Computed values

RbLi2F3 (I4/mmm), (100) surface, 3.9 Å film
functional: optPBE-vdW
ionization potential: 7.0 eV